Computed values

Ti(SeO3)2 (P21) by DFT-PBEsol => highest piezoelectric coupling k² for thickness-shear vibration 19.7 %, largest transverse piezoelectric stress coefficient e31,f of a film clamped in plane 0.65 C/m²